DFT results

Q: What does rev-vdW-DF2 give for adsorbed cyclo-C(CHC)CH(O)CHCCCH on the (10-11) surface of ruthenium?
A: The minimum adsorbate–surface C–Ru distance is 2.02 Å, the minimum adsorbate–surface O–Ru distance is 1.97 Å, the longest C–C bond in the adsorbed species is 1.55 Å and the intramolecular C–O bond length of the adsorbed species is 1.43 Å.